Computed values

Crystal & Symmetry & Case & Theory & Remark & Result \\
\hline
zirconium–bismuth neutral-atom pair in isolation & - & lowest of the calculated electronic states & scalar-relativistic r²SCAN & - & energy of the next electron configuration found above the lowest (2.2 Å apart) 0.19 eV; energy of the next electron configuration found above the lowest (2.4 Å apart) 0.13 eV \\
monoclinic HfO2 & P21/c, No. 14 & (C_O + V_O) complex, q = -1, S = 1/2, 4-fold and 3-fold coordinated O sites with mean Hf–O distances of 2.20 and 2.08 Å, approximate C1 symmetry & PBEsol on HSE06 geometries & - & net spin on all the C atoms 0.06 electrons; net spin on all the Hf atoms 0.65 electrons; net spin on all the O atoms 0.29 electrons \\
*SiHCl2 → *SiCl2 + *H over W(110) & - & - & rev-vdW-DF2 & further bonds break past the saddle & Si-H distance in the transition state (breaking bond) 2.18 Å; magnitude of the transition state's imaginary frequency (rigid slab) 622 cm-1; net Bader charge on the adsorbate in the transition state -0.67 e; zero-point correction to the forward barrier -0.08 eV \\
the gas-phase dissociative ionization e⁻ + SnHEt → SnH + C2H5⁺ + 2 e⁻ & - & - & CCSD(T)//ωB97X-D3(BJ) & not checked against measurements & thermochemical threshold energy at 0 K 10.22 eV \\
one Mg-for-Si substitution 4.4 Å deep in tetragonal WSi2(112) with Si termination & - & - & rev-vdW-DF2 & this method missed its lab check on pure metals & substitution energy (Mg taken from solid Mg, Si returned to solid Si) 1.42 eV \\
gaseous IrO2(OH)2 & - & name: dihydroxodioxoiridium & ωB97M-V without VV10//ωB97X-D3(BJ) & not checked against measurements & mean static electronic polarizability 8.22 Å³ \\
a-C:H with a hydrogen content of 36 at.% (simulation cell C96H54) & - & one Ar atom, bottleneck of one supercell, 27-atom C ring, centered 1.47 Å from the nearest atom of the pristine host, shortest guest–host distance 2.23 Å for Ar···H & r²SCAN+rVV10 & the glass is a bond-switching model & length of the hop over the barrier 6.5 Å; largest net move of an atom of the glass in the hop over the barrier 0.2 Å; barrier of that single hop from its shallower side (at coarser settings) 1.51 eV; barrier of that single hop from its deeper side (at coarser settings) 1.83 eV \\
Mo & Im-3m, No. 229 & Se substituting for Mo at the unstable stacking fault for 1/2[1-11] slip on (110) & DFT (r2SCAN) & - & Bader charge of Se (on the site nearest the fault plane) -0.91 e; distance from Se to its nearest atom (on the site nearest the fault plane) 2.678 Å; Bader charge of Se (far from the fault) -0.89 e; distance from Se to its nearest atom (far from the fault) 2.744 Å; relaxation volume (far from the fault) -0.6 Å³ \\
borophosphosilicate glass with three B and two P to 14 Si (modelled as Si28B6P4O75) & - & one triplet O2 molecule & r²SCAN+rVV10 & not checked against measurements; the glass is a bond-switching model; the search can miss sites where the gas takes an electron or reacts & solution energy at the lowest site (from the free gas, negative if bound, median over 5 cells) -0.30 eV; solution energy at the lowest site with zero-point energy (from the free gas, negative if bound, median over 5 cells) -0.28 eV \\
3R-MoS2 & - & Ti_Mo defect & hybrid DFT (HSE06) & this method missed its lab check on levels & zero phonon line (electron capture at charge -1) 0.75 eV; relaxation energy (electron capture at charge -1) 0.02 eV; emission peak if radiative (electron capture at charge -1) 0.73 eV; emission width at 300 K (electron capture at charge -1) 0.08 eV \\
Ta3Sb & Pm-3n, No. 223 & r²SCAN geometry & PBEsol + Boltzmann transport with a constant mean free path & the same calculation in r2SCAN missed its lab check & apparent carrier density from the size of the mean Hall coefficient at 295 K 1.43 ×10²² cm⁻³; Hall mobility at 295 K per nm of mean free path 1.44 cm²/(V s) \\
surface decomposition of Ru(CO)* to Ru* + CO* over Ru(10-11) & - & - & r²SCAN+rVV10//rev-vdW-DF2 & this method puts whole depositions too far uphill & reaction energy (each species adsorbed separately) -0.01 eV \\